[DFT-PBEsol] isolated Co adatom on a pseudomorphic Ag monolayer on Mo(110) (remark: not checked against measurements; the clean slab's structure differs between functionals; the added element's arrangement is assumed): lowest hopping diffusion barrier = 0.341 eV, barrier for replacement of a surface-layer atom by the adatom (exchange process) = 0.881 eV
[HSE06 (partly with r2SCAN force constants) + T-matrix and Boltzmann transport] 3C-SiC in F-43m, Zr on Si's site, neutral, 1e20 defects/cm³ (remark: the same calculation in r2SCAN missed its lab check; may not be converged in the phonon mesh; from a small supercell, whose images affect the defect strongly): lattice contribution to thermal conductivity at 300 K including boundary scattering with L_b = 20 nm = 31.1 W m-1 K-1, lattice contribution to thermal conductivity at 300 K including boundary scattering with L_b = 100 nm = 67.7 W m-1 K-1, lattice contribution to thermal conductivity at 300 K including boundary scattering with L_b = 1000 nm = 107 W m-1 K-1
[ωB97M-V//ωB97X-D3(BJ)] the gas-phase dissociative ionization e⁻ + GeH2(iPr) → GeH2 + iPr⁺ + 2 e⁻ (remark: not checked against measurements): reaction threshold energy from thermochemistry at 0 K = 9.03 eV
[rev-vdW-DF2] elementary step IrH* + H* ⟶ Ir* + H2* on Al/Ir-terminated IrAl(110) (remark: this method missed its lab check; no saddle was found on the path): activation energy along the proposed path, from separately adsorbed reactants = 1.13 eV
[harmonic transition-state theory on RPBE//rev-vdW-DF2] reaction Rh(EtCp)(chd)* + O* → Rh(chd)* + cyclo[C(CH2CH3)(O)CHCHCHCH]* on Rh(211), chd: 1,3-cyclohexadiene (remark: a much lower path may exist; only an estimate, as no saddle converged): log₁₀(k_1/s⁻¹), forward step, per site with θ = 1 for each adsorbed reactant, T = 200 °C = -9.2, log₁₀(k_1/s⁻¹), forward step, per site with θ = 1 for each adsorbed reactant, T = 300 °C = -5.2, log₁₀(k_1/s⁻¹), forward step, per site with θ = 1 for each adsorbed reactant, T = 400 °C = -2.4, log10 of the reverse rate coefficient in s⁻¹ per surface site at 300 °C, for unit coverages of the reacting species = -11.2
[r2SCAN+rVV10] unsupported c-ZrO2(111) film (P-43m, 5 cation layers), NH groups replacing surface oxygen one for one, 2 per 45 Å² on each face (remark: not checked against measurements; the film left that phase as it relaxed, and what it became depends on the search): mean bond distance from surface NH to its 3 neighbouring cations = 2.34 Å, Bader group charge averaged over surface NH species with 3-fold cation coordination = -1.24 e, mean cation–O bond length for 3-coordinate O at the surface = 2.20 Å, average Bader charge of surface O_3c = -1.35 e, mean cation–O bond length for 4-coordinate O at the surface = 2.21 Å, average Bader charge of surface O_4c = -1.34 e
[DFT (r2SCAN)] amorphous InGaZnO4, In atom (bonded to 5 O; to 6 O without the defect; 2.38 Å from the defect) at an O vacancy holding one H (charge +1; as H on metal; the missing O was bonded to 3 In and 1 Zn; nearest metals Zn at 1.8 Å, In at 2.1 Å, In at 2.4 Å, In at 2.5 Å and Ga at 3.6 Å) (remark: such values missed their lab check, which had only other elements; a learned potential made the glass): ¹¹⁵In C_Q = 271 MHz, EFG asymmetry parameter η = 0.35
[CCSD(T)//PBE0-D3(BJ)] gas-phase reaction TaH3Cp2 → TaH2Cp2 + H (remark: not checked against measurements): molar reaction enthalpy at 298 K = 269.2 kJ mol⁻¹
[ωB97M-V//ωB97X-D3(BJ)] loss of NH2 from gas-phase IrF(NH2)⁺ to form IrF⁺ (remark: not checked against measurements): energy of dissociation at 0 K = 3.92 eV
[DFT-PBEsol] Al adatom on a C15 Al2Sc(111) slab terminated by Al atoms, non-reconstructed surface, lowest-γ termination (remark: the same calculation in r2SCAN missed its lab check on pure metals' adatoms): migration barrier = 0.92 eV, total activation energy of diffusion (E_form + E_mig), stoichiometric crystal at 300 °C = 1.69 eV
[DFT (r2SCAN)] amorphous InGaZnO_x (In/Ga/Zn molar ratio 1/3/6), O atom (bonded to 1 Ga and 3 Zn; 3.42 Å from the defect) at an O vacancy holding two H (charge 0; as two H on metals; the missing O was bonded to 1 Ga and 3 Zn; nearest metals Ga at 1.9 Å, Zn at 2.0 Å, Zn at 2.0 Å, Zn at 2.3 Å and Ga at 3.4 Å) (remark: such values missed their lab check; a learned potential made the glass): ¹⁷O quadrupole coupling C_Q (eQV_zz/h) = 2.41 MHz, EFG asymmetry parameter η = 0.80
[HSE06 (relaxed in HSE06)] N occupying the oxygen site in amorphous 3:2:1 In-Ga-Zn oxide, original O-site coordination: 1 Ga + 2 In at 1.84, 2.08 and 2.11 Å, respectively (remark: a learned potential made the glass; not checked against measurements, and a related check on crystals missed; one site in one model): reaction energy E_r for occupying the vacant O site from ½N2 (charge state going from 0 to -1, electron chemical potential at the CBM, negative if downhill) = 0.93 eV, reaction energy E_r for occupying the vacant O site from ½N2 (charge state going from +2 to -1, electron chemical potential at the CBM, negative if downhill) = 1.53 eV
[TASK] O vacancy near the interface of HfO2/SiO2 on Si(001), bottom Si(001)/a-SiO2 interface #4, 0.9 Å into the a-SiO2, site bonded to 2 Si (remark: one site in one model; one charge is only metastable; not converged with the cell's size; the same calculation in HSE06 missed its lab check): (+2/+1) charge transition level above the Si VBM = -0.08 eV, (+2/0) charge transition level above the Si VBM = -0.73 eV
[r2SCAN + dilute-defect thermodynamics with r2SCAN vibrations] CuAl2 in I4/mcm, Al on Cu's site (remark: not checked against measurements): log₁₀ of the thermal-equilibrium defect concentration per lattice site at 400 °C at exact stoichiometry = -4.8, log10 of the equilibrium defect site fraction (per lattice site) at 400 °C, 0.2 at.% Al excess = -2.7, log10 of the equilibrium defect site fraction (per lattice site) at 400 °C, 0.2 at.% Cu excess = -6.8
[r2SCAN-D4//ωB97X-D3(BJ)] gas-phase dissociative ionization e⁻ + Si(NH2)(OMe) → Si(NH2) + OCH3⁺ (rearranged) + 2 e⁻ (remark: not checked against measurements): reaction threshold energy from thermochemistry at 0 K = 11.77 eV
[B2GP-PLYP-D3(BJ)//ωB97X-D3(BJ)] the gas-phase dissociative electron attachment e⁻ + SnMe3(OSiMe3) → SnMe2(OSiMe3) + CH3⁻ (remark: not checked against measurements): reaction threshold energy from thermochemistry at 0 K = 2.95 eV
[r2SCAN-D4//ωB97X-D3(BJ)] gas-phase dissociative electron attachment e⁻ + SiMe2(vinyl) → SiMe(vinyl) + CH3⁻ (remark: not checked against measurements): reaction threshold energy from thermochemistry at 0 K = 2.90 eV
[transition-state theory on r2SCAN-D4//PBE0-D3(BJ)] the gas-phase reaction AlH2(OH) → AlH + H2O (remark: not checked against measurements): log10 of the first-order rate coefficient at the high-pressure limit, in s⁻¹, at 200 °C = -19.0, log10 of the first-order rate coefficient at the high-pressure limit, in s⁻¹, at 300 °C = -13.3, log10 of the first-order rate coefficient at the high-pressure limit, in s⁻¹, at 400 °C = -9.2
[DFT (r2SCAN)] CuAu-I ordered InGaAs2 in P-4m2, interstitial Zr, an ordered alloy, in the lowest form on its migration path (remark: not checked against measurements): lowest principal value of the defect elastic dipole, q = +2, Fermi energy at the valence-band maximum (expansion positive) = 9.2 eV, second-largest principal value of the elastic dipole tensor P_ij at q = +2 with the Fermi level at the valence band edge (positive sign for expansion) = 15.7 eV, highest elastic dipole principal value for the defect with charge +2, Fermi level at the top of the valence band (expansion positive) = 18.0 eV
[hybrid DFT (HSE06)] triclinic ordered Hf0.5Zr0.5O2 in P-1, No. 2, zirconium-site magnesium, alloy with an ordered atomic arrangement: nearest-neighbour distance d_NN of Mg (neighbour: O), charge +2 = 1.98 Å, Mg dopant offset from the lattice site at q = +2 = 0.37 Å, nearest-neighbour distance d_NN of Mg (neighbour: O), charge +1 = 1.99 Å, Mg dopant offset from the lattice site at q = +1 = 0.34 Å, nearest-neighbour distance d_NN of Mg (neighbour: O), charge 0 = 2.05 Å, Mg dopant offset from the lattice site at q = 0 = 0.24 Å
[RPBE//rev-vdW-DF2] the reaction cyclo[CH2CH2CH2CHCHCH]* → chd* + H* on Si-terminated Mo5Si3(110), chd: 1,3-cyclohexadiene (remark: not checked against measurements): reaction energy for separately adsorbed reactants and products = -0.20 eV
[transition-state theory on optB88-vdW//r2SCAN+rVV10] bare Ru(0001), reaction [C2H3O2]* + AlMe3 → Me* + [C2H3O2]AlMe2* (AlMe3 = trimethylaluminium) at a full inhibitor layer of acetic acid (bound by AcOH → C2H3O2* + ½ H2; 7.6 per nm²), less one molecule per cell,, 1.57 nm² cell, gas at 10 Pa (remark: not checked against measurements; a higher saddle may lie on the way; an unconfirmed saddle; with estimated vibrations): lg(k/s⁻¹) for the reaction starting from the adsorbed state, 250 °C = 4.4
[r2SCAN+rVV10] wurtzite-type AlN with lithium substituted on 12.5% and phosphorus on 12.5% of the cation sites, fully relaxed, single Al36Li6P6N48 SQS: (Z*_11 + Z*_22)/2 of Al, mean, with axis 3 along c = 2.61 e, mean Born dynamical charge of Al along [0001] or [001] (c axis) = 2.75 e, (Z*_11 + Z*_22)/2 of P, mean, with axis 3 along c = 3.55 e, mean Born dynamical charge of P along [0001] or [001] (c axis) = 3.40 e, (Z*_11 + Z*_22)/2 of Li, mean, with axis 3 along c = 0.90 e, mean Born dynamical charge of Li along [0001] or [001] (c axis) = 0.96 e
[HSE06 on r2SCAN geometries] amorphous InGaZnO_x (In/Ga/Zn molar ratio 1/4/1), O atom (bonded to 2 Ga and 1 Zn; 3.96 Å from the defect) at interstitial H (charge -1; as H on metal; nearest metals Ga at 1.6 Å, Ga at 2.5 Å, In at 2.7 Å, Ga at 2.9 Å and Ga at 3.4 Å) (remark: such values missed their lab check; a learned potential made the glass; usually not the lowest form at this charge): ¹⁷O quadrupole coupling C_Q (eQV_zz/h) = 4.90 MHz
[HISS] c-Si, substitutional thallium dopant, overall spin moment 1 μB when the defect charge is 0, 0 μB when it is -1 (remark: such values missed their lab check): vertical emission energy for radiative capture of an electron by the defect in charge state 0 = 0.93 eV, vertical valence-band-to-defect transition energy, initial charge 0 = 0.49 eV
[hybrid DFT (HSE06)] monoclinic HfO2, oxygen-site phosphorus, charge +2, spin 1/2, on the O site with 3 Hf at a mean 2.08 Å, about C1 symmetry, nucleus: O with 1 P at 1.69 Å and 3 Hf at 2.20 to 2.26 Å, 1.69 Å from the atom with the most spin (remark: this charge is never the stable one): ¹⁷O isotropic hyperfine coupling constant = -15.6 MHz, ¹⁷O anisotropic hfi parameter (A∥ − a)/2 = -11.2 MHz, ¹⁷O quadrupolar coupling constant C_Q = -4.79 MHz, EFG asymmetry parameter η = 0.09, Voronoi spin population of the atom = 0.065 electrons, site-projected net spin of s character (PAW sphere) = 0.002 electrons
[detailed balance with unit sticking on r2SCAN+rVV10//rev-vdW-DF2] SiBr3Cl on the Mo/Si-terminated (110) surface of tetragonal MoSi2 (remark: the same calculation in rev-vdW-DF2 missed its lab check on binding energies): lg(k_des/s⁻¹) at T = 200 °C = -7.1, lg(k_des/s⁻¹) at T = 300 °C = -3.0, lg(k_des/s⁻¹) at T = 400 °C = -0.1
[DFT (r2SCAN)] cubic Ir in Fm-3m, No. 225, lanthanum on an iridium site at a coherent twin boundary (CTB) on (111): Q_Bader(La), site nearest the fault plane = 1.27 e, nearest-neighbor distance of La on the site nearest the fault plane = 2.809 Å, lanthanum Bader net charge away from the fault (bulk-like site) = 1.27 e, nearest-neighbor distance of La far from the fault = 2.797 Å, relaxation volume at a bulk-like site far from the fault plane = 12.6 Å3
[transition-state theory on CCSD(T)//PBE0-D3(BJ)] gas-phase reaction B(OMe)3 + HF → BF(OMe)2 + MeOH (remark: not checked against measurements; the barrier from the reactants' complex may be much higher): log10 of the pseudo-first-order rate constant in s⁻¹ at 100 Pa of co-reactant and 200 °C = -5.6, log10 of the pseudo-first-order rate constant in s⁻¹ at 100 Pa of co-reactant and 300 °C = -4.0, log10 of the pseudo-first-order rate constant in s⁻¹ at 100 Pa of co-reactant and 400 °C = -3.0
[r2SCAN+rVV10] strontium-doped tetragonal ZrO2 (space group P42/nmc) with Sr on 3.12% of its cation sites and compensating vacancies on 1.56% of its O sites, ε_xx = ε_yy = -3% referred to the polar phase's (001) plane, this phase's own lowest-energy orientation, one SQS realization, Zr31SrO63 (remark: not checked against measurements): tr(ε_∞)/3 = 5.04
[ωB97M-V//ωB97X-D3(BJ)] cleavage of the NiO–I bond in gas-phase NiOI (remark: not checked against measurements): bond dissociation energy (BDE) at 0 K = 2.27 eV
[HSE06 on r2SCAN geometries] amorphous InGaZnO_x (In/Ga/Zn molar ratio 1/3/2), O atom (bonded to 1 In, 1 Ga and 2 Zn at 1.88 to 2.21 Å), pristine, quenched model 7 (remark: such values missed their lab check; a learned potential made the glass): ¹⁷O quadrupole coupling C_Q (eQV_zz/h) = -2.35 MHz